WC predicts that LiCl (lithium chloride) (space group P63mc, hexagonal) has a calculated band gap Eg of 5.77 eV. Experiment gives LiCl (Fm-3m) a band gap of 9.5 eV (approximate, exciton absorption not clearly separated, optical absorption).

r2SCAN predicts that In2 N8 Sc5 Y1 (space group R3m, rhombohedral) (ε = +4.5% along [11-20], all other strain components zero) has a calculated band gap Eg of 0.99 eV.